Relaxed structures from a DFT study of interstitial O near the interface of SiO2 on Si(111)

They can include metastable forms and reference structures, such as a clean host or a free molecule. Learned potentials proposed many of the starting structures, and made any amorphous part.

A periodic cell (H6O86Si182, charge -2), relaxed in r2SCAN:
274
Lattice="11.5491 0 0 0 13.3358 0 -0.2515 0.7446 30.4363" pbc="T T T"
Si 7.605 0.187 0.634
Si 9.533 3.617 0.559
Si 11.43 0.279 0.694
Si 1.947 3.446 0.735
Si 0.026 6.895 0.723
Si 3.748 6.926 0.739
Si 1.839 10.273 0.697
Si 5.601 10.32 0.687
Si 9.579 10.254 0.657
Si 3.772 0.38 0.774
Si 5.664 3.593 0.808
Si 7.608 6.846 0.842
Si 7.587 9.161 1.344
Si 7.636 2.445 1.376
Si 11.45 2.503 1.441
Si 1.84 12.514 1.434
Si 1.888 5.712 1.486
Si 9.607 5.803 1.474
Si 11.481 9.133 1.474
Si 3.734 9.151 1.508
Si 5.665 12.51 1.495
Si 9.534 12.463 1.474
Si 5.653 5.809 1.586
Si 3.81 2.491 1.746
Si 7.622 9.146 3.748
Si 7.637 2.451 3.766
Si 11.465 2.49 3.824
Si 9.586 5.81 3.831
Si 11.451 9.129 3.826
Si 1.839 12.489 3.815
Si 5.685 12.482 3.849
Si 9.542 12.47 3.833
Si 1.869 5.768 3.852
Si 5.685 5.814 3.92
Si 3.754 9.142 3.852
Si 3.79 2.481 4.038
Si 9.547 1.36 4.612
Si 7.654 4.674 4.568
Si 1.823 8.014 4.606
Si 9.524 8.035 4.636
Si 5.702 8.068 4.612
Si 7.614 11.35 4.604
Si 3.752 11.371 4.634
Si 11.468 11.357 4.612
Si 5.735 1.343 4.667
Si 1.82 1.357 4.661
Si 3.772 4.712 4.737
Si 11.481 4.693 4.653
Si 7.67 4.654 6.911
Si 5.71 1.346 7.008
Si 1.823 1.359 7.023
Si 9.554 1.354 6.982
Si 11.486 4.71 7.007
Si 9.366 7.941 7.017
Si 1.803 8.002 6.959
Si 5.679 8.086 6.956
Si 11.451 11.344 6.978
Si 3.748 11.369 7.002
Si 7.637 11.352 6.974
Si 3.795 4.713 7.065
Si 9.565 3.578 7.743
Si 11.397 6.951 7.741
Si 1.82 10.222 7.744
Si 3.766 0.25 7.781
Si 7.632 0.231 7.765
Si 11.452 0.224 7.784
Si 1.854 3.595 7.784
Si 5.745 3.571 7.768
Si 3.745 6.964 7.765
Si 9.537 10.192 7.753
Si 5.694 10.282 7.764
Si 7.346 6.759 7.963
O 6.018 5.904 8.737
Si -0.083 0.275 10.149
Si 5.732 3.517 10.125
Si 1.872 3.605 10.138
Si 9.548 3.618 10.104
Si -0.024 6.926 10.109
Si 3.76 6.963 10.128
Si 1.835 10.246 10.106
Si 5.723 10.262 10.133
Si 9.595 10.297 10.127
Si 7.651 13.568 10.123
Si 3.778 0.25 10.156
Si 7.807 7.061 10.28
Si 5.793 5.845 10.482
Si 7.661 2.444 10.901
Si -0.08 2.512 10.889
Si 3.797 2.485 10.911
Si 1.885 5.828 10.928
Si 9.646 5.832 10.942
Si -0.074 9.131 10.945
Si 3.768 9.17 10.89
Si 1.835 12.457 10.884
Si 5.718 12.477 10.935
Si 7.689 9.258 10.988
Si 9.558 12.492 10.962
Si 5.672 5.783 13.067
Si -0.07 2.49 13.241
Si 7.676 2.475 13.248
Si 3.787 9.15 13.23
Si 1.841 12.443 13.235
Si 3.818 2.55 13.257
Si 1.898 5.805 13.292
Si 9.602 5.81 13.276
Si -0.086 9.128 13.327
Si 7.639 9.188 13.332
Si 5.716 12.488 13.309
Si 9.513 12.491 13.344
Si 1.894 1.369 13.862
Si 7.621 4.726 13.906
Si 5.706 7.986 13.923
Si 5.725 1.407 14.021
Si 3.777 11.354 14.034
Si 9.58 1.391 14.127
Si -0.032 4.699 14.061
Si 1.882 8.032 14.054
Si 9.521 8.011 14.136
Si -0.111 11.368 14.072
Si 3.826 4.753 14.174
Si 7.597 11.369 14.225
Si 1.93 1.348 16.148
Si 7.697 4.665 16.229
Si 5.696 8.035 16.25
Si 5.723 1.417 16.366
Si -0.003 4.705 16.404
Si 1.895 8.036 16.413
Si 3.749 11.345 16.384
Si 11.384 11.362 16.433
Si 9.611 1.411 16.522
Si 9.481 7.947 16.531
Si 3.781 4.73 16.633
Si 7.554 11.343 16.644
Si 3.808 13.587 17.044
Si 1.775 10.273 17.108
Si 0.069 13.621 17.085
Si 1.832 3.455 17.182
Si 5.812 3.646 17.159
Si 9.613 3.685 17.244
Si 7.451 6.79 17.156
Si -0.033 6.932 17.178
Si 7.611 13.654 17.193
Si 3.862 7.041 17.313
Si 5.563 10.145 17.282
Si 9.5 10.162 17.317
H 3.771 13.62 18.525
O 6.925 6.473 18.723
O 1.653 10.311 18.748
O 0.532 13.782 18.68
O 7.426 0.556 18.826
O 1.541 2.989 18.767
O 6.168 3.865 18.775
O 9.728 3.906 18.897
O 4.136 7.433 18.929
O 5.247 9.847 18.908
O 9.576 9.941 18.975
Si 0.167 6.829 19.501
Si 1.198 1.625 19.566
Si 6.575 5.171 19.648
H 1.203 5.844 19.894
Si 4.538 8.72 19.86
O 10.254 6.285 20.06
O 0.602 8.285 20.142
O 7.982 11.671 20.082
Si 9.525 4.83 20.218
Si 1.618 9.559 20.165
Si 8.034 13.278 20.169
O 2.535 1.071 20.293
Si 8.91 10.382 20.375
O 9.546 13.787 20.377
O 7.933 4.912 20.492
O 3.145 9.187 20.547
O 5.314 5.373 20.665
O 0.138 1.915 20.751
O 5.533 8.48 21.148
O 7.994 9.243 21.064
O 1.12 10.644 21.252
O 10.046 10.743 21.45
O 7.207 13.763 21.438
Si 10.648 0.9 21.459
O 10.152 4.17 21.54
O 4.775 1.393 21.552
Si 3.175 1.456 21.711
Si 6.709 9.165 22.047
Si -0.117 11.297 22.035
O -0.134 12.91 21.968
O 2.724 2.953 22.153
Si 5.192 5.516 22.268
Si 6.035 0.876 22.405
O 1.378 6.784 22.596
O 6.3 10.64 22.585
O 10.024 1.787 22.674
O 6.636 6.107 22.673
O 3.937 6.443 22.75
Si 10.442 3.353 22.885
O 2.667 13.768 22.87
H 0.594 7.2 22.96
O 5.121 4.109 23.067
O 0.433 3.436 23.28
O 5.563 12.993 23.328
O 6.618 2.016 23.375
Si 2 3.384 23.544
O 7.089 8.421 23.461
Si 2.558 6.334 23.613
O -0.01 10.845 23.571
Si 6.037 11.566 23.879
Si 7.013 6.902 24.011
Si 5.994 3.279 24.139
O 9.694 4.028 24.135
O 2.474 4.802 24.093
Si 2.28 0.7 24.428
O 8.416 6.342 24.63
O 2.358 2.29 24.68
O 0.757 13.598 24.687
O 7.218 4.073 24.8
O 4.822 11.035 24.795
O 7.34 11.74 24.838
O 2.3 10.873 24.937
H 9.87 13.06 24.864
O 2.383 7.155 25.008
Si 0.718 10.581 24.974
Si 8.638 4.777 25.067
O 5.784 6.613 25.051
O 0.581 9.017 25.3
O 5.025 2.84 25.353
O 3.314 13.236 25.378
Si 3.55 11.646 25.586
Si 11.109 13.055 25.637
Si 1.475 7.933 26.096
O 0.027 11.55 26.069
Si 7.545 11.973 26.433
O 9.079 4.668 26.617
Si 5.727 6.254 26.638
O 7.527 13.543 26.808
Si 5.079 3.235 26.923
O 0.347 7.119 26.95
O 8.947 11.29 26.875
O 10.925 13.974 26.938
O 5.792 4.69 27.025
O 7.041 7.01 27.15
O 2.478 8.592 27.185
O 6.365 11.255 27.241
O 3.762 11.412 27.172
O 4.354 6.782 27.271
O 3.618 3.3 27.576
O 5.904 2.102 27.712
O 8.465 2.422 27.787
O 10.921 3.155 27.785
O 10.632 9.364 27.778
Si 7.302 1.338 27.946
O 1.55 1.763 27.901
Si 9.408 3.716 27.891
Si -0.049 1.661 28.039
Si 3.765 8.074 28.025
O 4.914 9.205 28.007
Si 5.029 10.814 27.997
O 9.47 7.044 28.083
Si 10.911 7.777 28.071
Si 9.311 10.266 28.076
O 8.068 9.23 28.22
Si 7.97 7.618 28.29
Si 2.675 2.619 28.69
O 9.213 4.438 29.326
O 9.463 11.107 29.438
O 7.324 14.035 29.423
O 11.069 1.083 29.479
O 0.026 7.604 29.519
O 3.376 7.682 29.524
O 5.079 11.338 29.506
O 3.502 1.556 29.6
O 1.97 3.798 29.567
H 1.604 10.99 29.638
O 7.268 7.217 29.667
H 5.243 4.359 29.761

A periodic cell (H6O86Si182), relaxed in r2SCAN:
274
Lattice="11.5491 0 0 0 13.3358 0 -0.2515 0.7446 30.4363" pbc="T T T"
Si 9.548 3.632 0.544
Si 7.622 0.21 0.633
Si 9.599 10.273 0.647
Si 11.447 0.296 0.677
Si 1.963 3.462 0.723
Si 0.037 6.907 0.721
Si 3.759 6.941 0.731
Si 1.872 10.29 0.687
Si 5.62 10.345 0.67
Si 3.791 0.401 0.759
Si 5.682 3.611 0.799
Si 7.621 6.861 0.832
Si 7.603 9.178 1.327
Si 7.653 2.473 1.378
Si 11.466 2.52 1.426
Si 1.861 12.533 1.41
Si 1.902 5.726 1.476
Si 9.615 5.815 1.471
Si 3.767 9.166 1.5
Si 11.51 9.152 1.45
Si 5.683 12.534 1.488
Si 9.553 12.483 1.46
Si 5.666 5.825 1.571
Si 3.829 2.511 1.732
Si 7.636 9.171 3.734
Si 7.657 2.484 3.772
Si 11.484 2.506 3.804
Si 1.884 5.784 3.838
Si 9.596 5.814 3.829
Si 3.796 9.166 3.844
Si 11.509 9.163 3.8
Si 1.868 12.514 3.787
Si 5.707 12.511 3.843
Si 9.565 12.492 3.815
Si 5.696 5.831 3.903
Si 3.806 2.5 4.023
Si 1.839 1.377 4.643
Si 9.566 1.381 4.597
Si 7.649 4.706 4.598
Si 11.499 4.706 4.637
Si 1.872 8.03 4.588
Si 5.729 8.071 4.619
Si 9.57 8.065 4.555
Si 3.776 11.396 4.617
Si 7.637 11.376 4.588
Si 11.5 11.389 4.586
Si 5.754 1.378 4.664
Si 3.788 4.729 4.717
Si 1.893 8.042 6.942
Si 9.607 8.076 6.92
Si -0.043 11.392 6.945
Si 1.849 1.373 7.003
Si 5.741 1.378 7.01
Si 9.568 1.381 6.961
Si -0.049 4.714 6.986
Si 3.789 4.72 7.044
Si 7.653 4.719 6.965
Si 5.74 8.068 6.98
Si 3.791 11.391 6.979
Si 7.653 11.378 6.953
Si 9.566 3.603 7.747
Si -0.029 6.947 7.739
Si 7.691 6.966 7.705
Si 1.863 10.259 7.741
Si 9.588 10.29 7.746
Si 3.791 0.273 7.783
Si 7.656 0.256 7.767
Si 11.474 0.262 7.778
Si 1.857 3.597 7.789
Si 5.726 3.608 7.775
Si 3.809 6.946 7.773
Si 5.725 10.287 7.761
Si 7.973 7.124 10.03
Si -0.067 0.283 10.139
Si 7.644 0.26 10.121
Si 5.65 3.507 10.121
Si 1.844 3.599 10.138
Si 9.545 3.618 10.094
Si 3.742 6.938 10.121
Si 0.037 6.951 10.101
Si 1.868 10.236 10.099
Si 5.747 10.272 10.118
Si 9.651 10.362 10.113
Si 3.766 13.559 10.154
Si 3.738 2.445 10.917
Si 7.629 2.483 10.895
Si 11.453 2.506 10.895
Si 1.881 5.812 10.938
Si 9.717 5.843 10.855
O 6.806 6.376 10.867
Si -0.048 9.149 10.943
Si 3.805 9.155 10.887
Si 7.747 9.286 10.891
Si 1.833 12.44 10.889
Si 5.719 12.482 10.936
Si 9.566 12.541 10.965
Si 5.392 5.619 11.082
Si -0.105 2.477 13.241
Si 7.638 2.451 13.244
Si 9.539 5.83 13.204
Si 3.756 9.141 13.227
Si 1.814 12.424 13.237
Si 3.776 2.511 13.271
Si 1.837 5.798 13.307
Si -0.103 9.121 13.322
Si 7.633 9.141 13.257
Si 5.697 12.471 13.304
Si 9.493 12.476 13.34
Si 5.532 5.71 13.408
Si 1.849 1.342 13.873
Si 7.607 4.69 13.921
Si 5.675 8.005 13.94
Si 5.694 1.386 14.033
Si -0.113 4.696 14.033
Si 3.755 11.345 14.032
Si 9.548 1.375 14.128
Si 1.856 8.025 14.065
Si 9.503 8.001 14.122
Si 11.414 11.356 14.076
Si 7.575 11.327 14.19
Si 3.655 4.66 14.31
Si 1.901 1.331 16.159
Si 7.669 4.65 16.24
Si 5.673 8.029 16.266
Si 5.695 1.4 16.377
Si -0.049 4.706 16.381
Si 1.866 8.029 16.421
Si 3.725 11.333 16.379
Si 11.357 11.349 16.434
Si 9.583 1.4 16.523
Si 9.459 7.932 16.519
Si 7.536 11.318 16.619
Si 3.723 4.702 16.728
Si 3.78 13.57 17.049
Si 1.751 10.269 17.108
Si 0.039 13.604 17.092
Si 1.766 3.435 17.196
Si 5.785 3.628 17.178
Si 9.588 3.673 17.249
Si 7.431 6.779 17.157
Si -0.059 6.922 17.178
Si 7.587 13.633 17.183
Si 3.832 7.039 17.33
Si 5.541 10.143 17.284
Si 9.477 10.143 17.314
H 3.742 13.596 18.529
O 6.91 6.459 18.716
O 1.635 10.319 18.742
O 0.496 13.761 18.681
O 7.4 0.524 18.81
O 1.44 2.98 18.764
O 6.17 3.854 18.778
O 9.704 3.908 18.889
O 4.121 7.441 18.93
O 5.228 9.847 18.901
O 9.552 9.908 18.961
Si 0.151 6.83 19.509
Si 1.149 1.609 19.578
Si 6.564 5.165 19.661
H 1.196 5.85 19.886
Si 4.519 8.728 19.87
O 7.972 11.647 20.05
O 10.238 6.282 20.051
O 0.581 8.294 20.121
Si 9.515 4.826 20.224
Si 1.595 9.57 20.165
Si 8.008 13.253 20.162
O 2.511 1.083 20.27
Si 8.893 10.358 20.368
O 9.513 13.778 20.369
O 7.923 4.911 20.497
O 3.122 9.195 20.54
O 5.297 5.369 20.662
O 0.099 1.89 20.763
O 5.511 8.49 21.15
O 7.97 9.226 21.052
O 1.097 10.657 21.242
O 10.03 10.718 21.436
O 7.17 13.727 21.423
Si 10.599 0.886 21.473
O 4.754 1.382 21.529
O 10.156 4.163 21.532
Si 3.156 1.457 21.694
Si 6.694 9.17 22.05
Si -0.146 11.286 22.041
O 11.36 12.899 21.988
O 2.711 2.957 22.131
Si 5.171 5.519 22.27
Si 6.01 0.869 22.393
O 1.357 6.822 22.596
O 6.301 10.652 22.578
O 9.968 1.788 22.671
O 6.614 6.118 22.665
O 3.913 6.445 22.737
O 2.643 13.766 22.847
Si 10.426 3.344 22.884
H 0.578 7.231 22.98
O 5.103 4.114 23.07
O 6.603 2.02 23.342
O 0.419 3.381 23.272
O 5.541 12.997 23.332
Si 1.988 3.377 23.528
O 7.073 8.428 23.461
Si 2.535 6.342 23.604
O -0.026 10.823 23.57
Si 6.029 11.572 23.877
Si 6.999 6.907 24.006
Si 5.991 3.277 24.125
O 9.7 4.048 24.128
O 2.432 4.807 24.067
Si 2.276 0.699 24.411
O 8.402 6.349 24.623
O 2.373 2.289 24.662
O 0.752 13.605 24.677
O 7.22 4.069 24.779
O 4.819 11.027 24.793
O 7.333 11.752 24.835
O 2.293 10.865 24.932
H 9.863 13.068 24.868
O 5.772 6.618 25.048
O 2.38 7.152 25.009
Si 0.71 10.575 24.974
Si 8.632 4.785 25.056
O 0.571 9.014 25.31
O 5.038 2.834 25.35
O 3.307 13.23 25.359
Si 3.543 11.642 25.575
Si 11.108 13.061 25.63
Si 1.476 7.933 26.096
O 0.024 11.555 26.063
Si 7.544 11.977 26.428
O 9.071 4.676 26.609
Si 5.727 6.264 26.635
O 7.528 13.544 26.819
Si 5.093 3.244 26.913
O 8.945 11.291 26.872
O 10.934 13.981 26.936
O 5.806 4.699 27.02
O 0.353 7.117 26.959
O 7.036 7.032 27.147
O 2.479 8.596 27.184
O 6.368 11.253 27.239
O 3.758 11.417 27.166
O 4.36 6.787 27.284
O 3.63 3.319 27.568
O 5.913 2.118 27.72
O 8.479 2.426 27.79
O 10.929 3.171 27.778
O 10.637 9.369 27.786
Si 7.308 1.35 27.943
O 1.559 1.777 27.903
Si 9.413 3.726 27.877
Si -0.042 1.675 28.024
Si 3.765 8.082 28.023
O 4.908 9.217 28.034
Si 5.026 10.826 27.989
O 9.47 7.05 28.082
Si 10.912 7.78 28.067
Si 9.317 10.274 28.073
O 8.074 9.241 28.247
Si 7.972 7.628 28.284
Si 2.687 2.637 28.675
O 9.222 4.447 29.32
O 7.333 0.725 29.431
O 9.479 11.123 29.435
O 11.076 1.103 29.472
O 0.021 7.604 29.524
O 3.369 7.689 29.526
O 5.085 11.367 29.5
O 3.52 1.581 29.594
O 1.987 3.817 29.563
H 1.648 10.993 29.63
O 7.278 7.217 29.668
H 5.267 4.376 29.753

A periodic cell (H6O86Si182), relaxed in r2SCAN:
274
Lattice="11.5491 0 0 0 13.3358 0 -0.2515 0.7446 30.4363" pbc="T T T"
Si 7.627 0.209 0.634
Si 9.556 3.636 0.551
Si 11.451 0.293 0.678
Si 1.971 3.459 0.721
Si 0.046 6.91 0.719
Si 3.78 6.949 0.718
Si 1.871 10.285 0.704
Si 5.622 10.343 0.678
Si 9.601 10.271 0.654
Si 3.793 0.396 0.764
Si 5.689 3.608 0.801
Si 7.63 6.864 0.829
Si 7.606 9.178 1.336
Si 7.661 2.471 1.382
Si 11.472 2.517 1.426
Si 1.926 5.732 1.446
Si 1.862 12.53 1.42
Si 9.622 5.819 1.47
Si 11.507 9.148 1.469
Si 3.771 9.166 1.51
Si 5.688 12.534 1.49
Si 9.556 12.481 1.466
Si 5.678 5.825 1.568
Si 3.834 2.508 1.734
Si 7.637 9.17 3.742
Si 7.662 2.482 3.778
Si 11.489 2.505 3.804
Si 1.924 5.799 3.8
Si 9.604 5.815 3.826
Si 11.498 9.153 3.822
Si 1.863 12.507 3.797
Si 5.709 12.511 3.846
Si 9.564 12.491 3.822
Si 5.713 5.828 3.901
Si 3.801 9.168 3.853
Si 3.81 2.496 4.025
Si 1.841 1.372 4.646
Si 9.569 1.379 4.609
Si -0.005 4.729 4.572
Si 7.662 4.702 4.607
Si 1.878 8.032 4.59
Si 5.734 8.066 4.622
Si 9.555 8.054 4.583
Si 3.779 11.398 4.623
Si 7.635 11.375 4.598
Si 11.493 11.382 4.598
Si 5.759 1.377 4.668
Si 3.805 4.727 4.713
Si 0.044 4.763 6.897
Si 1.893 8.049 6.946
Si 1.847 1.368 7.006
Si 5.737 1.369 7.016
Si 9.576 1.392 6.978
Si 3.831 4.716 7.043
Si 7.686 4.707 6.977
Si 5.74 8.06 6.98
Si 9.569 8.053 6.957
Si 3.789 11.39 6.985
Si 7.648 11.383 6.965
Si 11.489 11.379 6.959
Si 9.693 3.659 7.633
Si -0.031 6.965 7.737
Si 1.859 10.265 7.744
Si 3.787 0.271 7.788
Si 7.649 0.261 7.789
Si 11.469 0.252 7.78
Si 1.886 3.599 7.772
Si 5.759 3.587 7.795
Si 3.808 6.946 7.772
Si 7.654 6.933 7.767
Si 5.717 10.279 7.771
Si 9.566 10.271 7.764
Si 9.849 3.805 9.946
Si 1.809 3.597 10.122
Si 5.549 3.562 10.141
Si 3.806 6.906 10.121
Si 7.657 6.905 10.134
Si 0.028 7.029 10.101
Si 5.682 10.217 10.131
Si 1.852 10.268 10.101
Si 9.552 10.263 10.134
Si 7.549 13.477 10.144
Si 11.425 13.574 10.139
Si 3.749 0.259 10.157
O 8.388 3.225 10.308
Si -0.071 2.465 10.896
Si 3.677 2.494 10.919
Si 1.881 5.813 10.916
Si 5.71 5.775 10.923
Si 9.683 5.942 10.871
Si 3.75 9.121 10.885
Si 7.63 9.139 10.921
Si 1.818 12.467 10.892
Si 7.28 2.285 11.015
Si -0.059 9.2 10.95
Si 5.638 12.408 10.957
Si 9.498 12.469 10.976
Si 11.431 2.474 13.241
Si 9.586 5.811 13.218
Si 3.749 9.13 13.226
Si 1.808 12.428 13.24
Si 7.58 2.401 13.322
Si 3.766 2.521 13.266
Si 1.871 5.801 13.28
Si 5.678 5.777 13.281
Si -0.106 9.12 13.33
Si 7.628 9.148 13.286
Si 5.675 12.453 13.325
Si 9.483 12.463 13.351
Si 1.839 1.348 13.875
Si 7.654 4.668 13.923
Si -0.062 4.689 14.033
Si 5.683 8.025 13.961
Si 3.737 11.33 14.042
Si 5.636 1.357 14.09
Si 9.538 1.361 14.132
Si 1.854 8.017 14.067
Si 9.5 7.989 14.132
Si 11.41 11.354 14.088
Si 3.754 4.712 14.2
Si 7.569 11.332 14.209
Si 1.899 1.324 16.157
Si 7.682 4.642 16.245
Si 5.679 8.027 16.279
Si 5.662 1.381 16.424
Si -0.035 4.698 16.382
Si 1.868 8.019 16.424
Si 3.716 11.318 16.387
Si 11.358 11.349 16.447
Si 9.581 1.391 16.527
Si 9.466 7.929 16.529
Si 3.757 4.719 16.648
Si 7.533 11.315 16.638
Si 1.746 10.255 17.117
Si 3.752 13.546 17.079
Si 0.04 13.606 17.101
Si 1.795 3.439 17.169
Si 5.786 3.625 17.167
Si 9.6 3.664 17.249
Si 7.439 6.774 17.162
Si -0.054 6.912 17.184
Si 7.582 13.631 17.196
Si 3.839 7.036 17.327
Si 5.539 10.139 17.294
Si 9.479 10.142 17.324
H 3.677 13.542 18.557
O 1.499 2.994 18.749
O 6.915 6.457 18.721
O 0.518 13.782 18.682
O 7.412 0.536 18.822
O 6.147 3.862 18.77
O 1.635 10.299 18.751
O 9.721 3.899 18.889
O 4.126 7.426 18.932
O 5.223 9.839 18.909
O 9.56 9.911 18.971
Si 0.148 6.817 19.515
Si 1.179 1.632 19.571
Si 6.559 5.161 19.658
H 1.187 5.833 19.897
Si 4.522 8.713 19.876
O 10.23 6.276 20.051
O 0.579 8.28 20.132
O 7.985 11.659 20.057
Si 9.514 4.816 20.223
Si 1.598 9.551 20.174
Si 8.026 13.265 20.171
O 2.529 1.101 20.28
Si 8.902 10.369 20.377
O 9.533 13.791 20.369
O 7.92 4.888 20.485
O 3.124 9.172 20.547
O 0.117 1.917 20.749
O 5.301 5.369 20.668
O 7.979 9.238 21.06
O 5.521 8.486 21.153
O 1.106 10.64 21.253
O 10.04 10.734 21.444
O 7.194 13.739 21.435
Si 10.63 0.899 21.461
O 4.774 1.395 21.537
O 10.147 4.162 21.538
Si 3.175 1.473 21.704
Si -0.129 11.297 22.039
O -0.149 12.909 21.959
O 2.732 2.972 22.142
Si 6.701 9.171 22.055
Si 5.187 5.521 22.276
Si 6.028 0.877 22.401
O 1.377 6.822 22.592
O 6.301 10.65 22.588
O 10.007 1.786 22.674
O 6.635 6.116 22.662
O 3.934 6.452 22.744
Si 10.441 3.348 22.887
O 2.66 13.783 22.856
H 0.594 7.227 22.969
O 5.12 4.119 23.078
O 0.436 3.417 23.263
O 5.553 13.002 23.332
O 6.621 2.024 23.355
Si 2.003 3.394 23.535
O 7.086 8.427 23.464
Si 2.553 6.352 23.608
O -0.016 10.852 23.575
Si 6.036 11.578 23.883
Si 7.018 6.905 24.004
Si 6.005 3.28 24.135
O 9.709 4.035 24.137
O 2.454 4.82 24.081
Si 2.282 0.714 24.418
O 8.421 6.347 24.621
O 2.371 2.304 24.67
O 0.758 13.617 24.677
O 7.231 4.072 24.796
O 4.827 11.041 24.805
O 7.343 11.76 24.839
O 2.302 10.882 24.937
H 9.87 13.073 24.86
O 5.789 6.612 25.043
O 2.39 7.171 25.005
Si 0.719 10.593 24.977
Si 8.647 4.784 25.063
O 0.58 9.03 25.306
O 5.046 2.833 25.355
O 3.314 13.247 25.366
Si 3.55 11.659 25.582
Si 11.112 13.072 25.628
Si 1.485 7.95 26.092
O 0.032 11.569 26.068
Si 7.557 11.998 26.43
O 9.089 4.683 26.615
Si 5.736 6.263 26.63
O 7.549 13.568 26.81
O 10.929 0.66 26.93
Si 5.097 3.244 26.918
O 8.956 11.312 26.878
O 5.804 4.701 27.025
O 0.364 7.133 26.957
O 7.047 7.026 27.144
O 2.49 8.613 27.179
O 3.765 11.436 27.174
O 4.367 6.797 27.268
O 6.378 11.294 27.252
O 3.633 3.311 27.57
O 5.919 2.121 27.727
O 8.483 2.442 27.808
O 10.938 3.176 27.795
O 10.643 9.382 27.78
Si 7.318 1.359 27.947
O 1.562 1.769 27.903
Si 9.425 3.737 27.887
Si -0.039 1.675 28.027
Si 3.786 8.099 28.003
O 4.934 9.229 27.99
Si 5.038 10.839 27.986
O 9.479 7.061 28.078
Si 10.92 7.794 28.063
Si 9.322 10.284 28.07
O 8.077 9.249 28.224
Si 7.979 7.637 28.276
Si 2.69 2.627 28.676
O 9.233 4.464 29.327
O 7.341 0.723 29.431
O 9.481 11.117 29.443
O 11.081 1.092 29.472
O 0.026 7.622 29.522
O 3.408 7.72 29.514
O 5.084 11.351 29.508
O 3.52 1.571 29.597
O 1.99 3.807 29.563
H 1.64 10.983 29.647
O 7.285 7.235 29.662
H 5.274 4.372 29.756
